| Crystal | Space group | Functional | Result |
|---|---|---|---|
| Ag3 Rb3 Sb2 | R$\bar{3}$m | DFT-r2SCAN | orientationally averaged effective hole mass (harmonic average) 0.704 mₑ; maximum zone-centre vibrational frequency of the computational cell 196.6 cm⁻¹ |
| Ir1 Ni1 Sn1 Ti1 | I$\bar{4}$m2 | HISS | lowest zone-centre optic mode frequency (negative when imaginary) 127.3 cm⁻¹ |